PET-OMat-S (machine-learned potential) run on VMoS2Te2 in P-6m2, no. 187 (remark: doubtful: it includes the strain energy of another functional's geometry) finished: E_f = -0.49 eV atom⁻¹
MACE-MPA-0 (machine-learned potential) run on Au3Co2 in R-3m, no. 166 finished: E_f = 0.28 eV atom⁻¹
DFT (PBEsol) run on TiScLa2O6 in P4/mmm, no. 123 (remark: doubtful: it includes the strain energy of another functional's geometry) finished: E_f = -3.48 eV atom⁻¹
DFT (PBE) run on NbTaS5 in I4mm, no. 107 finished: E_f = -0.52 eV atom⁻¹